Simulation summary

- a-HfO$_2$ with each replaced O exchanged for 2 Cl, 2.5 per nm², starting from the bare surface, recoil ejection of HfCl4 from the surface, Hf at z$_{top}$ − 2.38 Å (z$_{top}$ = highest atom), HfCl$_4$ kicked as one unit along the outward normal with its shared ligands, bonded to the surface via 2 Hf-O and 4 Cl-Hf, A = 1.19 nm², T = 0 K, 12.88 eV recoil, single trajectory: r2SCAN molecular dynamics (remark: may be off, as the trajectory didn't conserve energy well; a learned potential made the glass) normal component of the HfCl$_4$ kinetic energy after 20.04 fs 10.32 eV, normal component of the HfCl$_4$ kinetic energy after 41.04 fs 6.86 eV, normal component of the HfCl$_4$ kinetic energy after 71.04 fs 3.84 eV, normal component of the HfCl$_4$ kinetic energy after 107.04 fs 2.35 eV, normal component of the HfCl$_4$ kinetic energy after 155.04 fs 1.36 eV, normal component of the HfCl$_4$ kinetic energy after 215.04 fs 0.91 eV
- freestanding GaN thin film with (10$\bar{1}$0) orientation and 6 cation layers derived from the wurtzite structure (P63mc), 2×1, bare, 1 In for Ga per cell (33 Å²), dopants in the topmost cation layer: r2SCAN+rVV10 (remark: not checked against measurements; the k-mesh can miss a band edge) vacuum level on the side nearer the dopants minus the valence band edge energy 5.38 eV, ionization energy at the surface far from the dopants 5.89 eV, electron affinity of the surface near the dopants 3.90 eV, EA (far face) 4.41 eV, calculated E$_{gap}$ (counting any surface states) 1.5 eV